First-principles data

Al2PAs in No. 122, (110)-oriented surface, 9.8-Å-thick slab / HSE06 / electron affinity χ: 4.5 eV
Al5PAsSb3 in No. 44, (010)-oriented surface, 4.2-Å-thick slab / PBEsol / electron affinity χ: 3.9 eV
Ca3SeC3 in No. 187, (11-20)-oriented surface, 8.1-Å-thick slab / TASK / electron affinity χ: 1.0 eV
PtBiSe in No. 198, (001)-oriented surface, 6.4-Å-thick slab / HISS / electron affinity χ: 4.3 eV
Hf3ZrS2Se6, isolated sheet / r²SCAN+rVV10 / electron affinity χ: 5.1 eV
SnTiNb2S8 in No. 5, isolated sheet, 2 monolayers / BEEF-vdW / electron affinity χ: 5.6 eV
Sn2SSe in Pmc21, sheet, 4 layers / HSE06@PBE (remark: doubtful) / electron affinity χ: 3.7 eV
Pb2SeTe in No. 141, (100)-oriented surface, 6.3-Å-thick slab / r2SCAN / electron affinity χ: 3.1 eV
FrZnBi in No. 187, (11-20)-oriented surface, 11.7-Å-thick slab / r²SCAN+SOC / electron affinity χ: 2.7 eV
La2TaN3O in No. 71, (100)-oriented surface, 5.9-Å-thick slab / HISS / electron affinity χ: 1.7 eV
AgTeI in No. 12, (010)-oriented surface, 4.2-Å-thick slab / SOGGA / electron affinity χ: 4.9 eV
RbLiSe in No. 129, (100)-oriented surface, 6.8-Å-thick slab / LDA / electron affinity χ: 2.5 eV
Ca2In2S5 in No. 164, isolated sheet, 2 monolayers / rSCAN / electron affinity χ: 4.7 eV
Sc2SbS in R3m, (11-20) surface, 7.4 Å film / HSE06 (remark: doubtful) / electron affinity χ: 3.7 eV